First-principles data

| formula | symmetry | system | theory | remark | result |
|---|---|---|---|---|---|
| BaRhIrSn$_{2}$ | I$\bar{4}$m2 | - | PBEsol | - | frequency of the lowest Γ-point optical mode (negative values denote imaginary frequencies) 80.15 cm⁻¹; phonon-limited basal-plane resistivity at room temperature 43.49 μΩ-cm; phonon resistivity ρ$_{ph}$ parallel to c at room temperature 17.24 μΩ-cm; total EPC strength λ 0.308; average distance an electron travels between collisions at room temperature 9.817 nm |
| Na$_{2}$CdZrO$_{4}$ | I$\bar{4}$ | - | MACE-MPA-0 (machine-learned potential) | - | ΔE$_{f}$ -2.18 eV per atom |
| MoRuIrO$_{6}$ | P3m1 | +0.5% biaxial strain parallel to (0001) | r2SCAN | - | net magnetization 0.21 μB per atom |
| NH$_{4}$At | Imm2 | -2% biaxial strain parallel to (001) | PBEsol | - | calculated energy gap 2.99 eV |
| SrCaCdTeO6 | Cm | on the lattice of SrCaMgTeO6 | HSE06 | - | calculated energy gap 4.23 eV |
| Mg$_{2}$AlNbO$_{6}$ | Fm$\bar{3}$m | - | SOGGA | - | average electron effective mass 0.31 m_e |
| HfZrSnC | P6$_{3}$mc | - | PBEsol | - | DOS near E$_{F}$ (about ±0.2 eV) 0.390 states/eV per atom; Hill shear modulus 93.37 GPa; Hill-averaged Young's modulus 230.4 GPa; second-order elastic constant C$_{11}$ 257.9 GPa; second-order elastic constant C$_{12}$ 64.82 GPa; second-order elastic constant C$_{13}$ 98.50 GPa |
| CaZnN | P4$_{2}$/mmc | - | HSE06 | - | calculated energy gap 0.00 eV |
| AlB2P2Sb | P3m1 | - | PET-MAD-S 1.6 (machine-learned potential) | - | second-order elastic constant C$_{44}$ 66.38 GPa; isotropic Poisson ratio (VRH) 0.203; empirical-model Hv 11.30 GPa; polycrystalline P-wave velocity 7.212 km/s; polycrystalline transverse sound velocity 4.401 km/s; Debye temperature (elastic) 566.8 K |
| Ge$_{6}$SiC | R3m | -0.5% [0001] uniaxial strain | r2SCAN+rVV10 | - | DOS near E$_{F}$ (about ±0.2 eV) 0.059 states/eV per atom; E(ε) − E(0) 0.289 meV/atom; uniaxial stress (tension positive) -0.960 GPa |
| YSbOS$_{2}$ | P4/nmm | - | MACE-MPA-0+D3(BJ) (machine-learned potential) | - | ΔE$_{f}$ -1.85 eV per atom |
| KNaLiSb | R3m | - | MACE-MPA-0 (machine-learned potential) | - | frequency of the lowest Γ-point optical mode (negative values denote imaginary frequencies) 83.88 cm⁻¹ |
| ZrCuIn | P63/mmc | on the lattice of ZrAuIn | r2SCAN | - | DOS near E$_{F}$ (about ±0.2 eV) 0.331 states/eV per atom; Drude plasma energy ħω_p averaged over directions 3.010 eV; unscreened plasma energy in the basal plane 3.134 eV; ω$_{p}$ ∥ c 2.745 eV; orientationally averaged ρλ figure of merit 27.86 10⁻¹⁶ Ω m²; ρ$_{0λ}$ within the basal plane 25.66 10⁻¹⁶ Ω m² |
| Hf$_{3}$Ge$_{3}$N$_{8}$ | R$\bar{3}$m | +3% biaxial strain parallel to (11$\bar{2}$0) | r2SCAN+D3(BJ)-ATM | - | direction-averaged optical dielectric constant 7.913; long-wavelength refractive index n$_{∞}$ averaged over polarisation directions 2.813 |
| Ta$_{2}$Pb | I4/mmm | -2.4% biaxial strain parallel to (110) | LDA | without LO-TO splitting | highest Γ-point phonon frequency 180 cm⁻¹ |
| Ga5AlP3As3 | P3m1 | - | r2SCAN+D3(BJ) | - | ΔE$_{f}$ -0.51 eV per atom |